We ran SCAN on K2AgRhCl6 (space group Fm-3m) and found that its hole eff. mass (directional harmonic avg.) is 2.572 m_e. When Ba2AgSbO6 (space group No. 87) (+2.4% uniaxial strain along [001]) is calculated with HSE06 (remark: doubtful: two programs disagree under PBEsol), the hole eff. mass (directional harmonic avg.) is 2.378 m_e. We ran mBJ on SrBaO4 (space group C2/m) (remark: doubtful) and found that its hole eff. mass (directional harmonic avg.) is 3.823 m_e. When Cd3Hg2S5 (space group No. 44) is calculated with LDA, the hole eff. mass (directional harmonic avg.) is 0.158 m_e. When C20H14S2 (space group P21/c) is calculated with rVV10, the hole eff. mass (directional harmonic avg.) is 2.294 m_e. When Cd3Be2S5 (space group Imm2) is calculated with r2SCAN, the hole eff. mass (directional harmonic avg.) is 0.503 m_e, the VRH shear modulus G is 28.61 GPa, the E_Hill is 75.82 GPa, the Poisson's ratio ν_H in the Hill approximation is 0.325 and the longitudinal wave velocity of the polycrystalline aggregate is 5.130 km s⁻¹. We ran HSE06 on Cs3RbO2 (space group P-4m2) (remark: doubtful) and found that its hole eff. mass (directional harmonic avg.) is 2.486 m_e. When C2F6Hg2O6S2 (space group No. 2) (at 1.5 GPa) is calculated with mBJ (remark: doubtful), the hole eff. mass (directional harmonic avg.) is 6.121 m_e.